Calculated properties

[HSE06 hybrid DFT] monoclinic HfO2, Mo incorporated on the Hf sublattice, net magnetization 2 μB (q = 0), 3 μB (q = -1) (remark: the host also self-traps holes; from an extrapolated curve; such barriers missed their lab check, and real ones can be far lower): height of the crossing point above the initial-state minimum in the configuration coordinate diagram, hole capture at q = -1 = 1.89 eV
[transition-state theory on optB88-vdW//r²SCAN+rVV10] amorphous SiO2 with 4.1 OH per nm², reaction O-H* + MoO2Cl2 → O-MoO2Cl* + HCl at a full inhibitor layer of (diethylamino)trimethylsilane (bound by SiMe3(NEt2) + H* → SiC3H9* + C4H11N; 2.8 per nm²), less one molecule per cell,, 1.45 nm² cell, gas at 10 Pa (remark: not checked against measurements; one patch of a glass that a learned potential made; the slab has a lower form; with estimated vibrations): Arrhenius activation energy Ea with the adsorbed state as initial state, T = 400 °C = 0.77 eV, common logarithm of the forward reaction rate coefficient (per second, from the adsorbed state) at 400 °C = 7.5, log10 of the rate constant of the reverse reaction in s⁻¹ at 400 °C = 8.8, Arrhenius activation energy for desorption of the gaseous product at 400 °C = 0.42 eV, log10 k_des (k_des in s⁻¹) for the gaseous product at 400 °C = 12.0, log10 of the reactive sticking coefficient at 400 °C = -5.3
[r2SCAN meta-GGA] non-crystalline In-Zn oxide of metal composition In:Zn = 1:3, Zn atom (bonded to 4 O; 3.69 Å from the defect) at interstitial H (charge -1; as a hydroxyl; nearest metals In at 2.3 Å, Zn at 2.4 Å, Zn at 2.6 Å, In at 2.7 Å and Zn at 2.7 Å) (remark: not checked against measurements; a learned potential made the glass; it may ionize in a larger cell; metals trap two of the electrons, and in HSE06 such forms are almost never as stable as charge +1; without the cell's charged background, about 0.2 eV higher per unit of positive charge; with the core hole its sign may differ): initial-state Zn 1s core-level shift (CLS) from the mean Zn binding energy in the defect-free film = 0.23 eV, initial-state Zn 1s core-level binding energy shift relative to the same atom in the defect-free structure = 0.18 eV
[optB86b-vdW] antiparallel bilayer SnS2 halfway between the AbC AcB and AbC BaC stackings, compressed along the stacking direction at 4 GPa, stacking written bottom first, anions in caps (remark: not checked against measurements; sensitive to the choice of valence shells): total energy (enthalpy) minus that of the AbC AcB stacking = 57.24 meV per unit cell, interlayer distance between facing atomic planes = 2.634 angstrom
[scalar-relativistic PBE0] Fe + Xe system (two neutral atoms in free space), state: lowest found, energy reference: free atoms (remark: not checked against measurements): interaction energy at a separation of 1.3 Å = 46.91 eV, interaction energy at a separation of 1.4 Å = 31.33 eV, interaction energy at a separation of 1.5 Å = 21.13 eV, interaction energy at a separation of 1.6 Å = 14.38 eV, interaction energy at a separation of 1.8 Å = 6.899 eV, interaction energy at a separation of 2 Å = 3.377 eV
[PBE0-D3(BJ)//ωB97X-D3(BJ)] gas-phase abstraction Ru(C2H5)Cp(CO)2 + CH3 → Ru(CH3CH)Cp(CO)2 + CH4 (remark: the same calculation in ωB97M-V missed its lab check on transition metals' reaction enthalpies): enthalpy change of the reaction at 298 K = -38.1 kJ/mol
[HSE06 ΔSCF on r²SCAN+rVV10 geometries] gaseous dimethoxydimethylsilane (SiMe2(OMe)2), O atom (bonded to C and Si; one of 2 alike), isolated molecule: oxygen 1s ionisation energy referred to the vacuum level and calibrated against one measured line = 537.68 eV, ΔEB(O 1s) relative to O bound to 2 H in H2O(g) = -2.22 eV
[PBEsol on r²SCAN+rVV10 geometries] a shorted capacitor of polar (Pca21) Hf0.5Zr0.5O2 (001) between Mo(110) electrodes, 8 cation planes thick, ordered alloy, bcc Mo strained to fit the film, abrupt single-domain model, polarization counted from cubic fluorite, with 1/2 O added for each outermost cation at its top interface (remark: not checked against measurements): ferroelectric modulation of the two-interface mean electron barrier (P↑ minus P↓) = 0.13 eV, energy difference between polarization states (up minus down) = -0.15 J m-2
[PBE0-D3(BJ)//ωB97X-D3(BJ)] gaseous InMe2(NH2), name: amidodimethylindium (remark: not checked against measurements): vertical IP = 8.65 eV, first adiabatic ionization energy = 7.91 eV, adiabatic electron affinity = 0.22 eV, anion VDE = 0.91 eV
[r²SCAN+rVV10] a shorted capacitor of polar (Pca21) Hf0.5Zr0.5O2 (111) between Rh(111) electrodes, 6 cation planes thick, ordered alloy, fcc Rh strained to fit the film, abrupt single-domain model, polarization counted from cubic fluorite, polarized from bottom to top, with one O vacancy just above cation plane 5 from the bottom (by its place in the cubic fluorite), on a site that is threefold in the bulk, one per 45 Å², neutral cell, planes counted from the interface that the polarization points away from (remark: not checked against measurements; the defect is spread over several sites): out-of-plane polar displacement of cations relative to anions in cation layer 1 = 0.11 angstrom, out-of-plane polar displacement of cations relative to anions in cation layer 2 = 0.15 angstrom, out-of-plane polar displacement of cations relative to anions in cation layer 3 = 0.14 angstrom, out-of-plane polar displacement of cations relative to anions in cation layer 4 = 0.14 angstrom, out-of-plane polar displacement of cations relative to anions in cation layer 5 = 0.15 angstrom, out-of-plane polar displacement of cations relative to anions in cation layer 6 = 0.53 angstrom
[LAK on r²SCAN geometries] amorphous form of Ga2O3, O vacancy (charge +1; the missing O was bonded to 3 Ga; nearest metals Ga at 1.8 Å, Ga at 1.9 Å, Ga at 2.6 Å, Ga at 3.1 Å and Ga at 3.5 Å) (remark: not checked against measurements; a learned potential made the glass; this form is never the stable one in HSE06): rms width of the whole ESR spectrum from In, Ga and H hyperfine coupling = 106.9 mT, rms EPR linewidth ΔB_rms (whole pattern, In, Ga and H hyperfine structure, top-contributing nucleus left out) = 14.4 mT, unpaired-spin participation ratio relative to the cell size (about 180 atoms) = 0.035
[PBEsol on HSE06 geometries] bixbyite In2O3 (space group Ia-3), Zn–vacancy complex (Zn_{In}–V_{In}), charge -1, spin 1/2, on the In site with 6 O at a mean 2.18 Å and the In site with 6 O at a mean 2.19 Å, about C1 symmetry, nucleus: Zn with 5 O at 2.04 to 2.17 Å, part of the defect, 2.73 Å from the atom with the most spin: CQ(⁶⁷Zn) = 16.5 MHz, spin density integrated over the atom's Voronoi cell = 0.002 electrons
[LAK on r²SCAN geometries] non-crystalline In-Zn oxide of metal composition In:Zn = 1:2, O atom (bonded to 2 In and 2 Zn; 3.41 Å from the defect) at interstitial H (charge +1; as a hydroxyl; nearest metals Zn at 2.5 Å, In at 2.5 Å, In at 2.7 Å, In at 2.7 Å and In at 2.8 Å) (remark: such values missed their lab check; a learned potential made the glass): nuclear quadrupole coupling constant C_Q of ¹⁷O = -1.88 MHz
[collision theory for hard spheres 5 Å across] vapor-phase SiCl2 insertion into a bond of InF3 producing In(SiCl2F)F2 (remark: not checked against measurements; no saddle was found, and the real rate may be far lower; may be far slower at low pressure): log10 of an upper bound on the high-pressure-limit rate coefficient in cm³ molecule⁻¹ s⁻¹ at 100 °C = -9.6, log10 of an upper bound on the high-pressure-limit rate coefficient in cm³ molecule⁻¹ s⁻¹ at 200 °C = -9.5, log10 of an upper bound on the high-pressure-limit rate coefficient in cm³ molecule⁻¹ s⁻¹ at 300 °C = -9.5, log10 of an upper bound on the high-pressure-limit rate coefficient in cm³ molecule⁻¹ s⁻¹ at 400 °C = -9.4
[HSE06 on r²SCAN geometries] amorphous InGaZnO4 cooled from the melt at 3 K/ps, Ga atom (bonded to 4 O at 1.82 to 1.86 Å), melt-quench model no. 4, without defects (remark: such values missed their lab check; a learned potential made the glass; the sign means little, as η is near 1): C_Q(⁷¹Ga) = -15.0 MHz
[PBEsol on HSE06 geometries] hexagonal GaN, Ge incorporated on the N sublattice, charge 0, spin 1/2, about C1 symmetry, nucleus: Ga with 3 N at 1.95 Å and 1 Ge at 2.24 Å, 2.24 Å from the atom with the most spin (remark: the isotropic part lacks core polarization): A_iso(⁶⁹Ga) = -52.5 MHz, anisotropic part (A∥ − a_iso)/2 of the ⁶⁹Ga hyperfine interaction = -1.34 MHz
[r²SCAN-D4//ωB97X-D3(BJ)] gas-phase dissociative electron attachment e⁻ + ZnMe2(NH3) → ZnMe(NH3) + CH3⁻ (remark: not checked against measurements): 0 K thermochemical threshold energy = 3.08 eV
[r2SCAN meta-GGA] baddeleyite (ZrO2), F–H complex (F_{i}–H_{i}), charge +1, C1 symmetry, local vibrational mode: the highest of 2, mainly a stretch of O-H: proportion of the vibrational mode's kinetic energy localised on the hydrogen of the defect = 0.94, normalized kinetic energy distribution (KED) weight in the mode for a neighboring O atom 0.97 Å away from the defect's H = 0.06
[r²SCAN-D4//ωB97X-D3(BJ)] gas-phase dissociative ionization e⁻ + ZrCp(NMe2)3 → ZrCp(NMe2)2⁺ + NMe2 + 2 e⁻ (remark: not checked against measurements): 0 K thermochemical threshold energy = 8.56 eV
[LAK on r²SCAN geometries] non-crystalline In-Zn oxide of metal composition In:Zn = 1:1, O atom (bonded to 1 In and 3 Zn at 1.95 to 2.13 Å), melt-quench model no. 4, without defects (remark: such values missed their lab check; a learned potential made the glass; the sign means little, as η is near 1): nuclear quadrupole coupling constant C_Q of ¹⁷O = -2.56 MHz
[r2SCAN meta-GGA] Ta (space group Im-3m), substitutional Ti dopant: relaxation volume in a 216-site supercell = -1.0 Å^3, minimum interatomic distance between the defect atom and Ta = 2.87 angstrom, Bader net charge of the titanium atom forming the defect = 1.05 e
[HSE06-D3(BJ)//r²SCAN+rVV10] amorphous MoO3 with an OH density of 4.1 nm⁻², as a model of native Mo oxide, reaction butanal → C4H7O* + H* (by C-H scission), in-plane cell area 1.46 nm² (remark: not checked against measurements; one patch of a glass that a learned potential made): ΔE_rxn (separated reactants → adsorbed products) = -1.10 eV
[HSE06//r²SCAN+rVV10] H-covered Si(100) at 3.4 H atoms/nm², starting from the clean p(2×2) buckled-dimer surface, removal of one surface atom as SiH(g), 1.18 nm² slab cell (remark: not checked against measurements; an upper bound): ΔE_removal at the most favorable site found, with any ligands drawn from the surface = 6.79 eV
[r²SCAN + Boltzmann transport with electron-phonon scattering] CrB-type ZrAl (space group Cmcm), axes a < c < b (remark: this method missed its lab check): a-axis phonon-limited resistivity at 295 K = 18.1 μΩ-cm, phonon-limited electrical resistivity along b at 295 K = 46.3 μΩ-cm, ρph along the c axis at 295 K = 39.7 μΩ-cm, phonon-limited ρ (295 K, from direction-averaged σ) = 29.4 μΩ-cm, electron mean free path at 295 K, ρλ/ρph = 4.70 nm